Calculated properties

Q: What does DFT-HSE06 give for FeAsS [P21/c]?
A: The calculated energy gap is 1.3 eV.
Measurements on it find a band gap of 0.78 eV.

Task: estimate the DFT-r2SCAN result for the (1 0 0) cubic perovskite ScRh3B surface.
Answer: r²SCAN adsorption energy of CO -2.281 eV

Task: estimate the DFT-r2SCAN result for the (11-20) Zr5ZnSn3 surface [P63/mcm, hexagonal].
Answer: work function Φ 4.2 eV

Task: estimate the DFT-HSE06 result for pyrochlore Cd2Ru2O7.
Answer: calculated Eg^dir 1.54 eV

Q: What does DFT-r2SCAN give for Ru3Al2Si4 [Cmcm, orthorhombic]?
A: The ΔE for the lowest-energy site swap of two unlike atoms is 0.34 eV.

Task: estimate the DFT-PBEsol result for L21 CeAu2In.
Answer: density ρ 12.59 g/cm^3, E_compound − E_competing phases -15 meV per atom and density of states at the Fermi level 1.13 per eV per atom

Q: What does r2SCAN+rVV10 give for RbErZnSe3 [Cmcm, orthorhombic]?
A: The density ρ is 5.58 g/cm^3 and the E_compound − E_competing phases is -9 meV per atom.

Task: estimate the r2SCAN, against HSE06's band edges result for Ge replacing As in BeSnAsP [Cc, monoclinic].
Answer: acceptor level position above Ev 0.30 eV and trap depth of the deepest defect level, relative to the nearest band edge 0.30 eV

Q: What does DFT-r2SCAN give for Ti5VC6 [C2/m, monoclinic]?
A: The G-modulus is 203 GPa and the elastic modulus is 488 GPa.

Task: estimate the DFT-r2SCAN result for Pt5Sn2 [P4/mmm, tetragonal].
Answer: density ρ 16.39 g/cm^3, E_compound − E_competing phases 34 meV per atom, cohesive energy per atom 5.38 eV/atom and density of states at the Fermi level 0.18 per eV per atom

Q: What does DFT-r2SCAN give for NiBe3 [I4/mmm, tetragonal]?
A: The density ρ is 4.26 g/cm^3, the E_compound − E_competing phases is 12 meV per atom, the cohesive energy per atom is 4.30 eV/atom and the density of states at the Fermi level is 0.23 per eV per atom.

Q: What does DFT-HSE06 give for ellisite (Tl3AsS3) [R3m, rhombohedral]?
A: The calculated Eg^dir is 1.74 eV and the calculated Eg (with SOC) is 1.67 eV.

Q: What does r2SCAN+rVV10 give for LiTlLaTe4 [P4/nmm, tetragonal]?
A: The magnetic moment per atom is 0.0 Bohr magnetons per atom.

Task: estimate the DFT-r2SCAN result for Ag8Hg4FeGe3O16 [C2].
Answer: ΔHf -0.7 eV/atom

Task: estimate the the study of adsorption in HSE06+D4 (starting from r2SCAN's structures) result for the (10-10) Ti3GeN2 surface [P63/mmc, hexagonal].
Answer: adsorption energy ΔE_H calculated with HSE06+D4 -0.18 eV, OH adsorption energy (HSE06+D4) -1.44 eV and HSE06+D4 adsorption energy difference ΔE_H* − ΔE_OH* 1.25 eV

Q: What does DFT-r2SCAN give for Ca2AuSn [P4/mmm, tetragonal]?
A: The density ρ is 6.39 g/cm^3, the E_compound − E_competing phases is 33 meV per atom and the density of states at the Fermi level is 0.42 per eV per atom.